- orthorhombic BaAu2SiSe4 (I222), neutral missing Se atom, 32-atom cell, from the pure elements: r2SCAN E_form 1.52 eV
- hexagonal Ti4GeC2Bi (P-6m2), neutral Ti antisite on the Bi site, 32-atom cell, from the pure elements: revTPSS (remark: doubtful: it includes the strain energy of another functional's geometry) E_form -0.10 eV
- orthorhombic Au7AgIn6Sn2 (Pmm2), neutral missing Au atom (site 2 of 5), 32-atom cell, from the pure elements: PBEsol E_form 0.75 eV
- hexagonal MgCu2 (P63/mmc), neutral missing Cu atom (site 1 of 2), 36-atom cell, Cu-rich: rev-vdW-DF2 (remark: doubtful: it includes the strain energy of another functional's geometry) E_form 0.89 eV
- YCo4Ni8 (C2/m), neutral Ni vacancy (14-fold site), 26-atom cell, from the pure elements: r2SCAN E_form 1.48 eV
- Cu2Ga2SeTe3 (C2), neutral Se vacancy, 32-atom cell, from the pure elements: HSE06 (remark: doubtful: it includes the strain energy of another functional's geometry) E_form 2.83 eV
- hexagonal HfZrNbN3 (P-6m2), neutral missing Zr atom, 48-atom cell, from the pure elements: PBEsol E_form 3.58 eV
- orthorhombic ZrCoZn4 (Pmma), neutral Zn antisite on the Co site, 24-atom cell, from the pure elements: HSE06 (remark: doubtful: it includes the strain energy of another functional's geometry) E_form -0.04 eV
- monoclinic RbTaSBr4 (C2), neutral Br antisite on the S site, 28-atom cell, from the pure elements: SevenNet-l3i5+D3(BJ) (machine-learned potential) E_form -0.24 eV
- hexagonal Mg3Y3CuZnAl (P-6), neutral Al antisite on the Mg site, 27-atom cell, from the pure elements: MACE-MPA-0 (machine-learned potential) (remark: doubtful: it relaxed to a cell whose proportions differ from the given one's by over 8%) E_form -0.60 eV
- rhombohedral Sr2TlInI6 (R3), neutral missing I atom (site 1 of 2), 30-atom cell, from the pure elements: LDA (remark: doubtful: it includes the strain energy of another functional's geometry) E_form 4.27 eV
- rhombohedral BaAgZn2 (R-3m), neutral N interstitial, 32-atom cell, from the pure elements: WC (remark: doubtful: it includes the strain energy of another functional's geometry) E_form -0.74 eV